- amorphous SiO2 surface bearing 4.1 OH groups per nm², bis(ethylcyclopentadienyl)ruthenium adsorbed on a full inhibitor layer of CF3COOH (bound by CF3COOH + OH* → C2O2F3* + H2O; 3.4 per nm²), less one molecule per cell,, slab cell with a surface area of 1.45 nm²: transition-state theory on rev-vdW-DF2//r2SCAN+rVV10 (remark: not checked against measurements; one patch of a glass that a learned potential made; the slab has a lower form; with estimated vibrations) Arrhenius Ea for molecular desorption at 250 °C 0.61 eV, log10 of the molecular desorption rate constant in s⁻¹ at 150 °C 11.0, log10 of the molecular desorption rate constant in s⁻¹ at 250 °C 12.4